First-principles data

[r²SCAN] SrY2RhO6 in P2_1/c: incompressibility = 121 GPa
[r²SCAN] Ti5NbGa3 in P6_3/mcm: incompressibility = 132 GPa
[r²SCAN] Ca2RhPtP2 in Pmc2_1: incompressibility = 100 GPa
[r²SCAN+U] Cr2V4O13 in P21/c: incompressibility = 48 GPa
[r²SCAN] Zr4Ru2Rh in R-3m: incompressibility = 154 GPa
[r²SCAN] Sc6O5N in C2/m: incompressibility = 191 GPa
[r²SCAN] Zr2Ni6Al in P-3m1: incompressibility = 178 GPa
[r²SCAN] Hf3Zr3IrSb2 in P-62m: incompressibility = 131 GPa
[r²SCAN] Ag6PdF8 in P-31m: incompressibility = 60 GPa
[r²SCAN] HfZrGe in P-62m: incompressibility = 135 GPa
[r²SCAN] Mg6Ge2Si in Immm: incompressibility = 57 GPa
[r²SCAN] YIrAl in Pnma: incompressibility = 130 GPa
[r²SCAN] LiYbF4 in I41/a: incompressibility = 91 GPa
[r²SCAN+rVV10] C12H17ClFNO in P2_1: incompressibility = 15 GPa
[r²SCAN+U] Ba7Fe7F34 in C2/m: incompressibility = 57 GPa
[r²SCAN] MgInAlS4 in I-4: incompressibility = 39 GPa